orthorhombic W5Ta [Cmmm] | EAM (force field) | Voigt–Reuss–Hill shear modulus: 137.5 GPa | VRH Young's modulus: 355.8 GPa
tetragonal Ca2LaGeP [P4mm] | SevenNet-0 (machine-learned potential) (remark: doubtful: it relaxed to a cell whose proportions differ from the given one's by over 8%) | ΔEf: -0.45 eV per atom
hexagonal LiCuS [P6_3/mmc], under biaxial strain of +1% in the (0001) plane | DFT (PBE) (remark: without LO-TO splitting) | highest optical phonon frequency at Γ: 344 cm⁻¹
cubic Ho3Co3Ge4 [I-43d] | DFT (PBE) | lattice parameter a: 9.017 Å